{"formula": "InGaZnO4 (amorphous, low density, 5.53 g/cm³)", "case": "O atom (of a hydroxyl; neighbours Ga at 1.86 Å (which has 4 O), Ga at 1.90 Å (4 O); H at 1.033 Å; 1.03 Å from the defect) at interstitial H (charge +1; as a hydroxyl; nearest metals Ga at 2.3 Å, Ga at 2.3 Å, Zn at 2.5 Å, In at 2.9 Å and In at 3.0 Å)", "xc": "LAK with a full core hole on r²SCAN geometries", "remark": "such values missed their lab check; a learned potential made the glass; includes a lasting rearrangement of the glass", "shift of the onset of the O K-edge absorption (relative to the same atom without the defect) [eV]": 1.60, "shift of the centroid of the O K-edge absorption (relative to the same atom without the defect) [eV]": 0.87}
{"formula": "amorphous In-Ga-Zn-O (In:Ga:Zn = 10:1:1)", "case": "O atom (neighbours Zn at 1.99 Å (which has 4 O), Zn at 2.07 Å (5 O), In at 2.13 Å (4 O), In at 2.16 Å (4 O); 2.43 Å from the defect) at an O vacancy (charge 0; the missing O was bonded to 4 In; nearest metals In at 2.0 Å, In at 2.0 Å, In at 2.5 Å, In at 3.0 Å and Zn at 3.4 Å)", "xc": "r²SCAN with half a core hole", "remark": "such values missed their lab check; a learned potential made the glass; it may ionize in a larger cell", "shift of the onset of the O K-edge absorption (relative to the same atom without the defect) [eV]": -0.31, "shift of the centroid of the O K-edge absorption (relative to the same atom without the defect) [eV]": -0.69}
{"formula": "amorphous In-Ga-Zn oxide (In:Ga:Zn = 2:1:1)", "case": "O atom (of a hydroxyl; neighbours Zn at 2.06 Å (which has 5 O), Ga at 2.08 Å (5 O), In at 2.12 Å (6 O); H at 0.997 Å; 1.0 Å from the defect) at interstitial H (charge +1; as a hydroxyl; nearest metals Zn at 2.5 Å, Ga at 2.5 Å, In at 2.6 Å, Ga at 2.7 Å and In at 2.8 Å)", "xc": "LAK with a full core hole on r²SCAN geometries", "remark": "such values missed their lab check; a learned potential made the glass", "shift of the onset of the O K-edge absorption (relative to the same atom without the defect) [eV]": 2.18, "shift of the centroid of the O K-edge absorption (relative to the same atom without the defect) [eV]": 0.87}
{"formula": "amorphous In-Ga-Zn oxide (In:Ga:Zn = 5:1:6)", "case": "O atom (neighbours In at 2.05 Å (which has 5 O), In at 2.15 Å (5 O), In at 2.31 Å (6 O), In at 2.54 Å (6 O); 2.59 Å from the defect) at an O vacancy (charge +2; the missing O was bonded to 3 In and 1 Zn; nearest metals In at 2.4 Å, In at 2.5 Å, Zn at 2.7 Å, In at 2.9 Å and Zn at 3.1 Å)", "xc": "LAK with a full core hole on r²SCAN geometries", "remark": "such values missed their lab check; a learned potential made the glass", "shift of the onset of the O K-edge absorption (relative to the same atom without the defect) [eV]": -1.34, "shift of the centroid of the O K-edge absorption (relative to the same atom without the defect) [eV]": -0.19}
{"formula": "amorphous In-Ga-Zn-O (In:Ga:Zn = 3:1:1)", "case": "O atom (neighbours Ga at 1.88 Å (which has 4 O), Zn at 2.04 Å (3 O), In at 2.12 Å (5 O), Zn at 2.15 Å (5 O); 2.56 Å from the defect) at an O vacancy (charge 0; the missing O was bonded to 2 In and 2 Zn; nearest metals In at 1.8 Å, Zn at 2.0 Å, Zn at 2.1 Å, In at 2.4 Å and Zn at 3.2 Å)", "xc": "r²SCAN with a full core hole", "remark": "such values missed their lab check; a learned potential made the glass", "shift of the onset of the O K-edge absorption (relative to the same atom without the defect) [eV]": -0.79, "shift of the centroid of the O K-edge absorption (relative to the same atom without the defect) [eV]": -0.18}
{"formula": "amorphous In-Ga-Zn-O (In:Ga:Zn = 1:2:1)", "case": "O atom (of a hydroxyl; neighbours Zn at 2.02 Å (which has 5 O), Zn at 2.19 Å (4 O), In at 2.21 Å (5 O); H at 0.978 Å; 0.98 Å from the defect) at interstitial H (charge +1; as a hydroxyl; nearest metals Zn at 2.3 Å, Ga at 2.5 Å, In at 2.7 Å, Zn at 2.8 Å and Ga at 3.0 Å)", "xc": "LAK with a full core hole on r²SCAN geometries", "remark": "such values missed their lab check; a learned potential made the glass; includes a lasting rearrangement of the glass", "shift of the onset of the O K-edge absorption (relative to the same atom without the defect) [eV]": 2.05, "shift of the centroid of the O K-edge absorption (relative to the same atom without the defect) [eV]": 0.82}
{"formula": "amorphous In-Ga-Zn oxide (In:Ga:Zn = 3:1:2)", "case": "O atom (neighbours Ga at 1.81 Å (which has 4 O), Zn at 1.90 Å (5 O), In at 2.23 Å (6 O); 3.4 Å from the defect) at an O vacancy (charge 0; the missing O was bonded to 2 In and 1 Ga; nearest metals In at 1.7 Å, In at 2.3 Å, Ga at 2.4 Å, Ga at 3.1 Å and Zn at 3.5 Å)", "xc": "LAK with a full core hole on r²SCAN geometries", "remark": "such values missed their lab check; a learned potential made the glass; it may ionize in a larger cell", "shift of the onset of the O K-edge absorption (relative to the same atom without the defect) [eV]": -0.27, "shift of the centroid of the O K-edge absorption (relative to the same atom without the defect) [eV]": 0.22}
{"formula": "amorphous In-Ga-Zn oxide (In:Ga:Zn = 2:2:1)", "case": "O atom (of a hydroxyl; neighbours Ga at 1.86 Å (which has 4 O), In at 2.31 Å (6 O), Zn at 2.39 Å (5 O); H at 0.973 Å; 0.97 Å from the defect) at interstitial H (charge +1; as a hydroxyl; nearest metals Ga at 2.4 Å, In at 2.5 Å, Zn at 2.8 Å, Ga at 2.9 Å and In at 3.4 Å)", "xc": "r²SCAN with half a core hole", "remark": "such values missed their lab check; a learned potential made the glass", "shift of the onset of the O K-edge absorption (relative to the same atom without the defect) [eV]": 2.41, "shift of the centroid of the O K-edge absorption (relative to the same atom without the defect) [eV]": 1.24}